When an Ag dopant on a Pd site (Ag_Pd) in ScPdP (space group #157) (1 of 9 replaced) is calculated with LDA (remark: doubtful: the average over energy may be far from the value at the Fermi level itself, and can even change the other way), the density of states within about 0.4 eV of the Fermi level is 0.239 states/eV per atom.

We ran r2SCAN on an ordered MgSe₀.₅Te₀.₅(112̄0) slab (space group #156) (6.6 Å thick film) and found that its electron affinity is 2.89 eV.

When an ordered In₀.₇₅Al₀.₂₅Sb(112̄0) slab (space group #156) (4.5 Å thick film) is calculated with MS-B86bl, the electron affinity is 3.52 eV.

When Al5Se8 (space group F-43m) is calculated with HISS, the density of states within about 0.4 eV of the Fermi level is 0.392 states/eV per atom.

When the neutral Fe vacancy (V_Fe) in Fe₂Pt (space group #227) (24-site supercell) is calculated with PBEsol+DMFT, the largest lasting moment of a d shell in the paramagnet is 2.386 μB and the largest instantaneous moment of a d shell is 2.694 μB.

We ran HSE06 on a neutral Sb vacancy (site 2 of 3) in In4Ga2As3Sb3 (space group P3m1) (36-atom cell) (remark: doubtful: the moment doesn't fit the electron count, so bands are partly filled on this k-mesh) and found that its theoretical gap between filled and empty levels is 0.000 eV, its net spin moment of the cell is 2.5 μB and its largest spin moment on one atom is 0.154 μB.

We ran PBEsol on a neutral O interstitial (Oᵢ) in Mg₂Rh (space group #63) (36-site supercell) and found that its density of states within about 0.4 eV of the Fermi level is 0.307 states/eV per atom.

We ran HSE06 on Mn₃Co₂IrSi₆ (space group #12) and found that its bulk modulus is 261 GPa.

We ran r2SCAN+D3(BJ) on Ge₆As₄SbP (space group #8) and found that its energy of mixing from Ge3As2P and Ge3As2Sb in the C2/m structure is 5.082 meV/atom.

When a NiAu₄Cu₅(101) slab (space group #123) (11.0 Å thick film) is calculated with MACE-MPA-0 (machine-learned potential), the surface energy is 1.15 J/m2.

We ran HSE06 on a neutral In-on-Al antisite in ScInAl (space group P-6m2) (36-atom cell, from the pure elements) (remark: doubtful: it includes the strain energy of another functional's geometry) and found that its formation energy is 0.26 eV.

We ran LDA on a (100) slab of CuAsSe₂ (about 8 Å thick, orientation given in the ordered crystal's axes, with phosphorus in place of the outermost arsenic) and found that its electron affinity is 4.93 eV.

We ran WC on a neutral F interstitial (Fᵢ) in ordered Ga₀.₆₂₅Al₀.₃₇₅P₀.₆₂₅As₀.₃₇₅ (space group #1) (32-site supercell) and found that its theoretical widest gap near the Fermi level is 0.446 eV and its theoretical gap between filled and empty levels is 0.000 eV.

We ran HSE06 on a θ-CuGa₂(001) slab (5.8 Å thick film) and found that its density of states within about 0.2 eV of the Fermi level is 0.409 states/eV per atom.

When a Nb₂WMo₆(001) slab (space group #12) (9.8 Å thick film) is calculated with PBEsol, the density of states within about 0.2 eV of the Fermi level is 0.826 states/eV per atom.

When a neutral Co vacancy in YTaCo4B4 (space group P4/mmm) (40-atom cell, from the pure elements) is calculated with HSE06 (remark: doubtful: it includes the strain energy of another functional's geometry), the formation energy is 2.72 eV.